antiperovskite Cr<sub>3</sub>PtN, moments aligned ferromagnetically / PBE / ΔE<sub>f</sub>: -0.3 eV atom⁻¹
Ti<sub>3</sub>VSi<sub>2</sub>Ge<sub>2</sub> [Pmmm] / TPSS (remark: doubtful: it includes the strain energy of another functional's geometry) / ΔE<sub>f</sub>: -0.5 eV atom⁻¹
In<sub>2</sub>AuBi [F-43m] / PBE / ΔE<sub>f</sub>: 0.0 eV atom⁻¹
MoRuSi [F-43m] / PBEsol / ΔE<sub>f</sub>: -0.2 eV atom⁻¹
Ca6As2Cl3Br3 [Pmmm] / PBEsol / ΔE<sub>f</sub>: -2.0 eV atom⁻¹
CoCu<sub>2</sub>Al [P4mm] / r2SCAN (remark: doubtful: it includes the strain energy of another functional's geometry) / ΔE<sub>f</sub>: -0.1 eV atom⁻¹
CrFePtAu [Pmm2] / SevenNet-0 (machine-learned potential) / ΔE<sub>f</sub>: 0.0 eV atom⁻¹
Li7Cu2N3 [R-3m] / LDA / ΔE<sub>f</sub>: -0.5 eV atom⁻¹